Computed values

- aluminum selenide (Al2Se3) [No. 9]: DFT-PBE net magnetization 0.00 μ_B/atom
- Li3CuSe2 [No. 72]: DFT-r2SCAN net magnetization 0.00 μ_B/atom
- Li4Mg3Hg [R3m]: DFT-r2SCAN density 3.28 g/cc, energy relative to the most stable decomposition products 22 meV per atom, cohesive energy of the solid 1.64 eV/atom, DOS at E_F 0.34 per eV per atom
- GdHfN2 [No. 166]: DFT-PBE density 11.35 g/cc, energy relative to the most stable decomposition products -79 meV per atom, cohesive energy of the solid 6.85 eV/atom, DOS at E_F 0.28 per eV per atom
- Li3NiCr2O6 [No. 2]: r2SCAN+U formation enthalpy -2.12 eV/atom
- Ce2Al9C8 [No. 160]: DFT-r2SCAN volume 12.5 Å^3/atom
- LiFeSi2O6 [No. 15]: DFT-r2SCAN net magnetization 0.00 μ_B/atom
- rhenium trioxide (ReO3) [No. 163]: DFT-PBE net magnetization 0.00 μ_B/atom